HSE06 run on B2 CoAl, Sc-for-Al substitution (Sc_Al), 1 of 16 replaced finished: electronic DOS in a window of about ±0.4 eV centered on the Fermi energy = 0.239 states/eV per atom
r²SCAN run on V4In2CN [P-3m1], P-for-N substitution (P_N), 1 of 4 replaced finished: electronic DOS in a window of about ±0.4 eV centered on the Fermi energy = 0.735 states/eV per atom
HSE12 run on Ta4FeP [P4/mcc], neutral Fe-on-Ta antisite, 24-atom cell finished: electronic DOS in a window of about ±0.4 eV centered on the Fermi energy = 0.420 states/eV per atom, spin polarization around the Fermi energy = 12.02 %, net spin magnetization integrated over the cell = 12.22 Bohr magnetons, largest atomic spin magnetic moment = 3.336 Bohr magnetons
PBEsol run on Pd5Cd [C2/m] finished: electronic DOS in a window of about ±0.4 eV centered on the Fermi energy = 1.196 states/eV per atom, Voigt–Reuss–Hill shear modulus = 55.59 GPa, modulus of elasticity (Hill average) = 151.2 GPa, polycrystalline Poisson's ratio ν (Hill average) = 0.360, vL (polycrystal) = 4.643 km/s, transverse wave speed cT in a polycrystalline solid = 2.172 km/s
PBEsol run on Sc5Si2Te [Fmmm] finished: electronic DOS in a window of about ±0.4 eV centered on the Fermi energy = 1.254 states/eV per atom
vdW-DF2 run on Ti3InO [Cmcm] finished: electronic DOS in a window of about ±0.4 eV centered on the Fermi energy = 0.694 states/eV per atom
rev-vdW-DF2 run on HfTiP [P31m] finished: electronic DOS in a window of about ±0.4 eV centered on the Fermi energy = 0.838 states/eV per atom
r²SCAN run on YbH2O2Cl [P21/m], Se-for-Cl substitution (Se_Cl), 1 of 4 replaced (remark: doubtful) finished: electronic DOS in a window of about ±0.4 eV centered on the Fermi energy = 2.296 states/eV per atom